Simulation summary

formula, space group, functional, result
1T'-MoTe2, -, r2SCAN+D4, modulus of rigidity (G) 17 GPa; Young's modulus 44 GPa
TlCrGeSeS3, P21/m, HSE, theoretical minimum direct band gap 0.98 eV
rhombohedral MgCaTe2, "R-3m, #166", a fit to the RPA's screening (on r2SCAN's bands), screening parameter μ 1.18 Å⁻¹
orthorhombic Ti2LuN2, "Immm, #71", GGA-PBEsol, net spin moment 0.0 Bohr magnetons per atom
ThPd2Ge2, I4/mmm, r²SCAN, bulk modulus B 139 GPa
orthorhombic Pt8OsCo23, "Amm2, #38", r²SCAN, D_calc 13.29 g cm⁻³; decomposition energy (negative if stable) 31 meV per atom; cohesion energy 5.15 eV atom⁻¹; total density of states (TDOS) at EF 0.51 per eV per atom
(11-20)-oriented hexagonal Al2SiB2 surface, "P63cm, #185", r²SCAN, E_vac − EF 4.2 eV
monoclinic MoV2TiO10, "Pc, #7", r2SCAN+rVV10, ΔEf -2.6 eV atom⁻¹